Computed values

An O atom (bonded to 3 Ga at 1.85 to 1.91 Å) in amorphous indium gallium zinc oxide with an atomic ratio of In:Ga:Zn = 1:4:1 (pristine, quenched model 8) was studied in LAK on r2SCAN geometries (remark: such values missed their lab check; a learned potential made the glass), where its C_Q(¹⁷O) equals 4.44 MHz.
An O atom (bonded to 2 Ga and 1 Zn; 3.32 Å from the defect) at interstitial H (charge +1; as a hydroxyl; nearest metals Zn at 2.4 Å, In at 2.5 Å, Zn at 2.5 Å, Ga at 2.6 Å and Zn at 2.7 Å) in amorphous indium gallium zinc oxide with an atomic ratio of In:Ga:Zn = 3:2:1 was studied in r²SCAN (remark: such values missed their lab check; a learned potential made the glass), where its C_Q(¹⁷O) equals 5.86 MHz and its quadrupolar asymmetry equals 0.35.
An O atom (bonded to 3 Ga and 1 Zn; to 2 Ga and 1 Zn without the defect; 2.57 Å from the defect) at an O vacancy with one H 2.4 Å away (charge -1; as H on metal; the missing O was bonded to 2 Ga and 1 Zn; the metals nearest to the vacant site are Ga at 1.5 Å, Zn at 1.7 Å, Ga at 2.1 Å, Ga at 2.6 Å and Ga at 2.9 Å) in non-crystalline Ga-Zn oxide of metal composition Ga:Zn = 5:1 was studied in LAK on r2SCAN geometries (remark: such values missed their lab check; a learned potential made the glass; metals trap two of the electrons), where its C_Q(¹⁷O) equals 1.93 MHz.
Within r²SCAN, an O atom (bonded to 4 In; 2.56 Å from the defect) at an O vacancy holding one H (charge +1; as H on metal; the missing O was bonded to 4 In; nearest metals In at 1.9 Å, In at 2.1 Å, In at 2.4 Å, In at 2.6 Å and In at 3.3 Å) in non-crystalline In-Zn oxide of metal composition In:Zn = 2:1 (remark: such values missed their lab check; a learned potential made the glass) is found to have a C_Q(¹⁷O) of 1.72 MHz and a quadrupolar asymmetry of 0.16.